Simulation summary

Formula & Case & Method & Remark & ¹⁷O C_Q [MHz] \\
\hline
amorphous InGaZnO4 of low density (5.24 g/cm³) & O atom (bonded to 1 Ga and 2 Zn; 3.21 Å from the defect) at an O vacancy (charge 0; the missing O was bonded to 2 Ga and 1 Zn; nearest metals Ga at 1.6 Å, Ga at 1.7 Å, Zn at 2.6 Å, Ga at 3.3 Å and Zn at 3.5 Å) & LAK on r²SCAN geometries & such values missed their lab check; a learned potential made the glass & 4.06 \\